Computed values

formula  space group  system  theory  formation energy with respect to competing phases (LDA) [meV/atom]
rhombohedral LuCu3(BO3)2  R-3  compare: mixture  LDA against the same mixture  191
tetragonal Zr2CuSb3  P-4m2  compare: mixture  LDA against the same mixture  68